{"compound": "cubic Ni6Zn2N (nickel zinc nitride)", "space_group": "Fm-3m", "method": "PET-OMat-S (machine-learned potential)", "ΔE_f [eV/atom]": -0.20}
{"compound": "monoclinic LaHgHfP3 (lanthanum mercury hafnium phosphide)", "space_group": "P21/m", "method": "DFT (r2SCAN)", "ΔE_f [eV/atom]": -0.96}
{"compound": "tetragonal intermetallic NiCuIn4", "space_group": "P4/mmm", "method": "rMS-RPBEl", "ΔE_f [eV/atom]": -0.10}
{"compound": "monoclinic Sr2Sc2O5 (strontium scandium oxide)", "space_group": "C2/m", "method": "r2SCAN+D3(BJ)", "remark": "doubtful: it includes the strain energy of another functional's geometry", "ΔE_f [eV/atom]": -3.47}
{"compound": "rhombohedral Ga7P2AsSb4", "space_group": "R3m", "method": "mBEEF", "remark": "doubtful: it includes the strain energy of another functional's geometry", "ΔE_f [eV/atom]": -0.23}
{"compound": "MgP4", "space_group": "P21/c", "method": "AM05", "ΔE_f [eV/atom]": -0.31}
{"compound": "orthorhombic intermetallic NbRuIrMo", "space_group": "Pmmm", "method": "SevenNet-l3i5 (machine-learned potential)", "ΔE_f [eV/atom]": -0.28}
{"compound": "monoclinic Pb2SnZnTe4 (lead tin zinc telluride)", "space_group": "Pm", "method": "DFT-PBEsol", "ΔE_f [eV/atom]": -0.21}
{"compound": "monoclinic InGaAl4P2Sb4", "space_group": "Cm", "method": "DFT (r2SCAN)", "ΔE_f [eV/atom]": -0.34}
{"compound": "tetragonal HfTi2AlB (hafnium titanium aluminum boride)", "space_group": "P4/mmm", "method": "PET-OMat-S (machine-learned potential)", "ΔE_f [eV/atom]": -0.37}
{"compound": "Mg3Hf2TiZr3Pd3", "space_group": "Cmm2", "method": "PET-OMat-S (machine-learned potential)", "ΔE_f [eV/atom]": -0.39}
{"compound": "monoclinic intermetallic Ag2Au4In", "space_group": "Cm", "method": "hybrid DFT (HSE06)", "ΔE_f [eV/atom]": -0.12}
{"compound": "orthorhombic LiHTe", "space_group": "Ama2", "method": "DFT (LDA)", "ΔE_f [eV/atom]": -0.44}
{"compound": "tetragonal Au2CdSiS4", "space_group": "I-42m", "method": "r2SCAN+SOC", "ΔE_f [eV/atom]": -0.38}
{"compound": "trigonal Sn3WS2Se3", "space_group": "P3m1", "method": "r2SCAN+rVV10", "ΔE_f [eV/atom]": -0.22}
{"compound": "orthorhombic Cs2PdPt2Se4 (cesium palladium platinum selenide)", "space_group": "Fmmm", "method": "MACE-MPA-0 (machine-learned potential)", "ΔE_f [eV/atom]": -0.76}
{"compound": "hexagonal intermetallic YHfPt4Ga2", "space_group": "P-6m2", "method": "PET-OMat-S (machine-learned potential)", "ΔE_f [eV/atom]": -1.01}
{"compound": "orthorhombic intermetallic AuIn3", "space_group": "Pmm2", "method": "SCAN+rVV10", "remark": "doubtful: it includes the strain energy of another functional's geometry", "ΔE_f [eV/atom]": -0.03}
{"compound": "monoclinic ordered Mg0.5Cd0.25Hg0.25Se", "space_group": "Pm", "method": "DFT (r2SCAN)", "ΔE_f [eV/atom]": -0.87}
{"compound": "rhombohedral Y2NO", "space_group": "R-3m", "method": "DFT (r2SCAN)", "ΔE_f [eV/atom]": -2.61}
{"compound": "WNb5", "space_group": "Cmmm", "method": "hybrid DFT (HSE06)", "ΔE_f [eV/atom]": -0.01}
{"compound": "SbTeSe", "space_group": "C2/m", "method": "DFT-PBEsol", "ΔE_f [eV/atom]": -0.12}
{"compound": "orthorhombic InGaSe3 (indium gallium selenide)", "space_group": "Cmc21", "method": "PET-OMat-S+D3(BJ) (machine-learned potential)", "ΔE_f [eV/atom]": -0.54}
{"compound": "monoclinic MgSiP2", "space_group": "Cm", "method": "r2SCAN+rVV10", "ΔE_f [eV/atom]": -0.45}